Computed values

According to r2SCAN meta-GGA, the (10-11) surface of Zr2TaC in R-3m has a work function of 3.49 eV.

According to r2SCAN+rVV10, orthorhombic NiSc3Sn2 (100) in Pnma has a work function of 4.22 eV.

At the r2SCAN meta-GGA level, orthorhombic CSc3Zn (011) in Imma shows a work function of 3.79 eV.

According to r2SCAN meta-GGA, the (110) surface of ZrZn in Pm-3m has a work function of 4.09 eV.

According to r2SCAN meta-GGA, rhombohedral Mg3OSc6 (01-12) in R-3m has a work function of 3.15 eV.

According to r2SCAN+rVV10, the (10-14) surface of Sc2SbS in R-3m has a work function of 3.61 eV.

According to r2SCAN meta-GGA, the (111) surface of YAlC in Cmcm has a work function of 3.54 eV.

According to r2SCAN meta-GGA, the (10-11) surface of Fe2Zn in P-3m1 has a work function of 3.93 eV.

According to r2SCAN meta-GGA, monoclinic C5Zr6 (131) in C2/m has a work function of 3.43 eV.

According to r2SCAN meta-GGA, monoclinic Nb3NiSi3 (001) in C2/m (without spin polarization) has a work function of 4.32 eV.

According to r2SCAN meta-GGA, monoclinic Mn3S6Tl2 (130) in C2/m has a work function of 4.64 eV.

According to r2SCAN+rVV10, monoclinic InSbTe4 (100) in C2/m has a work function of 5.30 eV.

According to r2SCAN meta-GGA, monoclinic Dy3S7Sc2 (101) in C2/m has a work function of 4.19 eV.

At the r2SCAN meta-GGA level, tetragonal Al2Hf3 (201) in P42/mnm shows a work function of 3.93 eV.

According to DFT (PBEsol), hexagonal HfScSn (11-20) in P63/mmc has a work function of 3.93 eV.

At the r2SCAN meta-GGA level, the (100) surface of Fe2MnAl in I4/mmm shows a work function of 4.15 eV.